Calculated properties

Calculations on Ca3RuC4 (C2/m) with r2SCAN yield an electrons per atom (filled shells, Ru 4d) of 7.7, a band centre from the Fermi level (filled shells, Ru 4d) of -1.55 eV, an electrons per atom (filled shells, C 2p) of 3.4 and a band centre from the Fermi level (filled shells, C 2p) of -4.69 eV. Calculations on ZrRh5Al4 (P4/mmm) with r2SCAN yield an electrons per atom (filled shells, Zr 4d) of 2.9, a band centre from the Fermi level (filled shells, Zr 4d) of -2.43 eV, an electrons per atom (filled shells, Rh 4d) of 8.5, a band centre from the Fermi level (filled shells, Rh 4d) of -3.15 eV, an electrons per atom (filled shells, Al 3p) of 2.1 and a band centre from the Fermi level (filled shells, Al 3p) of -4.43 eV. With r²SCAN+rVV10, we obtain for C8H6Br2N2S (Pca2_1) an electrons per atom (filled shells, C 2p) of 2.6, a band centre from the valence band top (filled shells, C 2p) of -5.15 eV, an electrons per atom (filled shells, H 1s) of 0.6, a band centre from the valence band top (filled shells, H 1s) of -6.11 eV, an electrons per atom (filled shells, N 2p) of 3.5 and a band centre from the valence band top (filled shells, N 2p) of -3.91 eV. Calculations on BaSr2In2O6 (I4mm) with r2SCAN yield an electrons per atom (filled shells, O 2p) of 5.2 and a band centre from the valence band top (filled shells, O 2p) of -1.73 eV. Calculations on Hf10CuSb5 (I422) with r2SCAN yield an electrons per atom (filled shells, Hf 5d) of 3.2, a band centre from the Fermi level (filled shells, Hf 5d) of -2.05 eV, an electrons per atom (filled shells, Cu 3d) of 9.6, a band centre from the Fermi level (filled shells, Cu 3d) of -3.36 eV, an electrons per atom (filled shells, Sb 5s) of 1.4 and a band centre from the Fermi level (filled shells, Sb 5s) of -10.71 eV. Calculations on C12H11Br2HgN9O (P-1) with r²SCAN+rVV10 yield an electrons per atom (filled shells, N 2p) of 3.3, a band centre from the valence band top (filled shells, N 2p) of -4.04 eV, an electrons per atom (filled shells, H 1s) of 0.6, a band centre from the valence band top (filled shells, H 1s) of -5.83 eV, an electrons per atom (filled shells, Br 4p) of 5.5 and a band centre from the valence band top (filled shells, Br 4p) of -0.74 eV. With r2SCAN, we obtain for Ag3Au8In2 (Cmmm) an electrons per atom (filled shells, In 5p) of 2.1 and a band centre from the Fermi level (filled shells, In 5p) of -3.90 eV. With r2SCAN, we obtain for Y3Pd3Ga8 (Immm) an electrons per atom (filled shells, Ga 4p) of 2.2 and a band centre from the Fermi level (filled shells, Ga 4p) of -3.40 eV. Calculations on La3PdAg3 (Imm2) with r2SCAN yield an electrons per atom (filled shells, Ag 4d) of 9.7 and a band centre from the Fermi level (filled shells, Ag 4d) of -5.20 eV. Calculations on Mg2Ga4Sn (P-1) with r2SCAN yield an electrons per atom (filled shells, Ga 4s) of 1.2, a band centre from the Fermi level (filled shells, Ga 4s) of -6.16 eV, an electrons per atom (filled shells, Ga 4p) of 2.3, a band centre from the Fermi level (filled shells, Ga 4p) of -3.45 eV, an electrons per atom (filled shells, Sn 5s) of 1.6 and a band centre from the Fermi level (filled shells, Sn 5s) of -6.77 eV. Calculations on ScNi5In7 (Imm2) with r2SCAN yield an electrons per atom (filled shells, In 5p) of 2.3 and a band centre from the Fermi level (filled shells, In 5p) of -3.72 eV. With r2SCAN, we obtain for YCo3ZnB (P6/mmm) an electrons per atom (filled shells, Y 4d) of 2.3, a band centre from the Fermi level (filled shells, Y 4d) of -2.61 eV, an electrons per atom (filled shells, Co 3d) of 7.9, a band centre from the Fermi level (filled shells, Co 3d) of -2.08 eV, an electrons per atom (filled shells, Zn 3d) of 9.9 and a band centre from the Fermi level (filled shells, Zn 3d) of -7.36 eV. With r2SCAN, we obtain for HfPt8 (I4/mmm) an electrons per atom (filled shells, Hf 5d) of 2.9, a band centre from the Fermi level (filled shells, Hf 5d) of -3.83 eV, an electrons per atom (filled shells, Pt 5d) of 8.9 and a band centre from the Fermi level (filled shells, Pt 5d) of -3.42 eV. With r2SCAN, we obtain for K3SrAc2O6 (C2/m) an electrons per atom (filled shells, O 2p) of 5.0 and a band centre from the Fermi level (filled shells, O 2p) of -1.09 eV. Calculations on Tl3La2MnS6 (C2/m) with r²SCAN+rVV10 yield an electrons per atom (filled shells, Tl 6s) of 1.9, a band centre from the valence band top (filled shells, Tl 6s) of -4.56 eV, an electrons per atom (filled shells, Tl 6p) of 1.0, an electrons per atom (filled shells, La 5d) of 1.7, an electrons per atom (filled shells, La 4f) of 0.2 and a band centre from the valence band top (filled shells, La 4f) of -1.78 eV. Calculations on TiPd5Sn (P4/mmm) with r2SCAN yield an electrons per atom (filled shells, Sn 5p) of 2.7 and a band centre from the Fermi level (filled shells, Sn 5p) of -3.63 eV.